Calculated properties

MgLaPd (P-62m) was studied in rev-vdW-DF2 (remark: doubtful: it includes the strain energy of another functional's geometry), where its formation energy equals -0.65 eV/atom.
NaAlSe2 (I-42d) was studied in PET-OMAD-S+D3(BJ) (machine-learned potential), where its formation energy equals -0.96 eV/atom.
rhombohedral Al₉Pd₅Ag (R3) was studied in r2SCAN, where its formation energy equals -0.69 eV/atom.
Within mBEEF, tetragonal CdLiCsTe₂ (I4̄m2) (remark: doubtful: it includes the strain energy of another functional's geometry) is found to have a formation energy of -1.04 eV/atom.